Simulation summary

ωB97M-V/C-PCM//B3LYP-D4 run on the aqueous oxidation of the Si-H bond of Si(SiH3)2F-H (a cluster model of silicon) by H2O2 with HF, 3 further explicit waters, etchant at 1 mol/L, its parts already together, one-step oxidation (remark: this method missed its lab check; the change with temperature is unreliable) finished: log10(k_Eyring/s⁻¹) per bond at 80 °C with 1 mol/L pre-associated etchant = -4.7
PBE0-D3(BJ)/SMD//B3LYP-D4 run on acid hydrolysis of the Si–Ge bond in the SiGe cluster model Si(GeH₃)(OH)₂-GeH₃ by aqueous H₃O⁺, 3 further explicit waters, etchant at 1 mol/L, direct path with no adduct (remark: this method missed its lab check; the change with temperature is unreliable; probably too high, as the hydronium must stay beside the bond; ωB97M-V's barriers for Ge and SiGe are far above those from measured etch rates) finished: common logarithm of the transition-state theory (TST) rate per bond per second in 1 molar etchant at 80 °C = -7.0, common logarithm of the transition-state theory (TST) rate per bond per second in 1 molar etchant at 160 °C = -5.4
PBE0-D3(BJ)/SMD//B3LYP-D4 run on aqueous cleavage of the Si-O bond of Si(OH)2-O in the ring Si(OH)2O(Si(OH)2O) (a cluster model of strained SiO2) by HF, 3 further explicit waters, etchant at 1 mol/L, associative path (remark: this method missed its lab check; the change with temperature is unreliable) finished: common logarithm of the transition-state theory (TST) rate per bond per second in 1 molar etchant at 80 °C = 7.6
ωB97M-V/C-PCM//B3LYP-D4 run on Si-N bond breaking in silicon nitride (modeled by the cluster Si(NHSiH₃)₃-NH₂) by H2O with assistance from 1,2-ethanediamine in aqueous solution, 3 further explicit waters, etchant at 1 mol/L, associative path (remark: this method missed its lab check; the change with temperature is unreliable; ωB97M-V's Si-N barriers are far below those from measured etch rates) finished: common logarithm of the transition-state theory (TST) rate per bond per second in 1 molar etchant at 80 °C = 0.6
ωB97M-V/C-PCM//B3LYP-D4 run on the aqueous cleavage of the Si-O bond of Si(OH)F2-OH by HF, 3 further explicit waters, etchant at 1 mol/L, associative path (remark: this method missed its lab check; the change with temperature is unreliable) finished: common logarithm of the transition-state theory (TST) rate per bond per second in 1 molar etchant at 80 °C = 5.6
r2SCAN-D4/SMD//B3LYP-D4 run on the aqueous oxidation of the Ge-H bond of GeH3-H by peracetic acid, 3 further explicit waters, etchant at 1 mol/L, one-step oxidation (remark: this method missed its lab check; the change with temperature is unreliable; B3LYP-D4 and ωB97M-V disagree, so the saddle may be misplaced; ωB97M-V's barriers for Ge and SiGe are far above those from measured etch rates) finished: common logarithm of the transition-state theory (TST) rate per bond per second in 1 molar etchant at 80 °C = 1.2
r2SCAN-D4/SMD//B3LYP-D4 run on aqueous cleavage of the Si-O bond of Si(CH3)3-OSi(OH)3 (a cluster model of a silylated oxide or low-k film) by HF with H3PO4, 3 further explicit waters, etchant at 1 mol/L, its parts already together, direct path with no adduct (remark: this method missed its lab check; the change with temperature is unreliable) finished: log10(k_Eyring/s⁻¹) per bond at 80 °C with 1 mol/L pre-associated etchant = -1.8, log10(k_Eyring/s⁻¹) per bond at 160 °C with 1 mol/L pre-associated etchant = -1.0
ωB97M-V/C-PCM//B3LYP-D4 run on aqueous cleavage of the Ge-Si bond of GeH-Si at a corner of a ten-atom cage cut from silicon and capped with H, as on a (111) face, with Si elsewhere (a cluster model of SiGe) by F⁻, 3 further explicit waters, etchant at 1 mol/L, direct path with no adduct (remark: this method missed its lab check; the change with temperature is unreliable; ωB97M-V's barriers for Ge and SiGe are far above those from measured etch rates) finished: common logarithm of the transition-state theory (TST) rate per bond per second in 1 molar etchant at 80 °C = -13.4
r2SCAN-D4/SMD//B3LYP-D4 run on aqueous oxidation of the Si-Si bond of Si(OH)-Si across the dimer of a nine-atom cage cut from Si(100) and capped with H (a cluster model of silicon) by H2O2, 3 further explicit waters, etchant at 1 mol/L, multistep oxidation (remark: this method missed its lab check; the change with temperature is unreliable) finished: common logarithm of the transition-state theory (TST) rate per bond per second in 1 molar etchant at 80 °C = 2.3
ωB97M-V/C-PCM//B3LYP-D4 run on aqueous cleavage of the Si-O bond of SiF2-O in the ring SiF2O(SiH2O)2 (a cluster model of strained SiO2) by HF with H3O⁺, 3 further explicit waters, etchant at 1 mol/L, its parts already together, associative path (remark: this method missed its lab check; the change with temperature is unreliable) finished: log10(k_Eyring/s⁻¹) per bond at 80 °C with 1 mol/L pre-associated etchant = -1.2
r2SCAN-D4/SMD//B3LYP-D4 run on Si–O bond scission in aqueous Si(OH)F₂-OSiH₃, a molecular model of SiO₂, by H2O with the aid of H₂SO₄, 3 further explicit waters, etchant at 1 mol/L, its parts already together, associative path (remark: this method missed its lab check; the change with temperature is unreliable) finished: log10(k_Eyring/s⁻¹) per bond at 80 °C with 1 mol/L pre-associated etchant = 3.9, log10(k_Eyring/s⁻¹) per bond at 160 °C with 1 mol/L pre-associated etchant = 3.7
PBE0-D3(BJ)/SMD//B3LYP-D4 run on reaction of the OH⁻ anion with TaO(OH)₂–OTaO(OH)₂ (model compound for Ta₂O₅) that cleaves the Ta–O linkage in water, 3 further explicit waters, etchant at 1 mol/L, hydrolysis (remark: this method missed its lab check; the change with temperature is unreliable; the metal has fewer neighbors than in many solids, so may react far more easily than its film; the metal may hold too few waters; ωB97M-V's barriers on metals are below measured ones; forms with a further bridge, which can be much lower, were left out) finished: common logarithm of the transition-state theory (TST) rate per bond per second in 1 molar etchant at 80 °C = 3.3
ωB97M-V/C-PCM//B3LYP-D4 run on Si–F bond cleavage in Si(OH)₃-F by H₃PO₄ in aqueous solution, 3 further explicit waters, etchant at 1 mol/L, associative path (remark: this method missed its lab check; the change with temperature is unreliable) finished: common logarithm of the transition-state theory (TST) rate per bond per second in 1 molar etchant at 80 °C = 0.5, common logarithm of the transition-state theory (TST) rate per bond per second in 1 molar etchant at 160 °C = 0.6
DLPNO-CCSD(T)/CBS//B3LYP-D4 plus ωB97M-V/SMD solvation run on aqueous-phase HOCl oxidation of the SiH₂(SiH₃)-SiH₃ cluster model of Si at its Si-Si bond, 3 further explicit waters, etchant at 1 mol/L, one-step oxidation (remark: this method missed its lab check; the change with temperature is unreliable) finished: common logarithm of the transition-state theory (TST) rate per bond per second in 1 molar etchant at 80 °C = -6.2
LC-ωPBE-D3(BJ)/SMD//B3LYP-D4 run on aqueous cleavage of the Si-H bond of Si(SiH3)(NH2)(OH)-H (a cluster model of silicon with nitrogen) by water, 3 further explicit waters, in pure water, associative path (remark: this method missed its lab check; the change with temperature is unreliable; probably overstates the barrier, as another protonated group would leave first) finished: log10 k (Eyring, per bond, k in s⁻¹, 80 °C, pure water) = 0.1, log10 k (Eyring, per bond, k in s⁻¹, 160 °C, pure water) = 0.9
LC-ωPBE-D3(BJ)/SMD//B3LYP-D4 run on reaction of the OH⁻ anion with SiH₂F–GeH₃ (model compound for SiGe) that cleaves the Si–Ge linkage in water, 3 further explicit waters, etchant at 1 mol/L, associative path (remark: this method missed its lab check; the change with temperature is unreliable; rough, as its top isn't a saddle; ωB97M-V's barriers for Ge and SiGe are far above those from measured etch rates) finished: common logarithm of the transition-state theory (TST) rate per bond per second in 1 molar etchant at 80 °C = 6.2